Crystal; System; Theory; Remark; Result
m-HfO₂; complex formed by silicon replacing hafnium and tin replacing hafnium, charge -2, C1 symmetry, local vibrational mode: the 3rd highest of 3; r²SCAN; "its lab check passed, but had no case like this; the structure may be metastable in r2SCAN; may lie within the host's longitudinal optical band"; "harmonic wavenumber 838 cm-1; harmonic wavenumber (³⁰Si in place of ²⁸Si at the defect's Si) 831 cm-1"
SiO₂(101) (α-cristobalite, 4.9 single silanols/nm²); gain peak (mostly the O-H stretch of OH bonded to Hf) in the infrared difference spectrum (after less before, reacting groups only, field normal to the surface, 20 cm-1 line width) of the step O-HfCl3* + H2O → O-HfCl2(OH)* + HCl (earlier: HfCl4 binds at O-H and loses Cl as HCl), 1.6 nm² cell; r2SCAN+rVV10; "such values missed their lab check in r2SCAN+rVV10; the product may have lower forms"; harmonic wavenumber 3804 cm-1